First-principles data

## the gas-phase dissociative ionization e⁻ + MoCl4(OH) → MoCl4⁺ + OH + 2 e⁻
B2GP-PLYP-D3(BJ)//ωB97X-D3(BJ) results
remark: not checked against measurements
E<sub>th</sub> (thermochemical, 0 K): 11.22 eV